{"formula": "(2×2)-O/Ru(0001) (0.25 ML, hcp hollow)", "case": "surface Ru atom (bonded to O and 9 Ru, and to Ti of the adsorbate; 1.2 Å below the adsorbate-free surface's top heavy atom) beside reacted TiI4 (split into ITi (on O and Ru) and 3 × I (on Ru)), adsorption density 0.99 nm⁻²", "xc": "RPBE ΔSCF on r2SCAN+rVV10 geometries", "remark": "its lab check passed, but had no case like this; other products may be lower", "Ru 3d5/2 core-level binding energy (CLBE, Fermi-level reference, aligned to one measured peak) [eV]": 279.89, "XPS chemical shift of Ru 3d5/2 from the substrate component [eV]": -0.10}